Calculated properties

| formula | system | functional | remark | result |
|---|---|---|---|---|
| α-quartz SiO$_2$(10-10) with 7.6 × 10¹⁴ vicinal silanols cm⁻² | etch step (*O)2SiF2 + HF(g) + HF(g) → (*O)SiF3 + *OH + HF(g) (HF breaking the Si-O back bond, with a second HF as the proton's relay; once the site has reacted with 1 HF), 1.31 nm² supercell | transition-state theory on HSE06-D3(BJ)//r2SCAN+rVV10 with a CCSD(T) cluster correction | r2SCAN+rVV10 missed its lab check on barriers; a higher saddle may lie on the way | common logarithm of the rate coefficient in s⁻¹ for crossing the barrier from the adsorbed state at 25 °C -22.7; common logarithm of the rate coefficient in s⁻¹ for crossing the barrier from the adsorbed state at 250 °C -8.4; common logarithm of the rate coefficient in s⁻¹ for crossing the barrier from the adsorbed state at 600 °C -0.8 |
| the reaction CH2CCH* → CHCCH* + H* on Rh(100) | - | rev-vdW-DF2 | this method missed its lab check | activation energy from the adsorbed reactant 0.82 eV |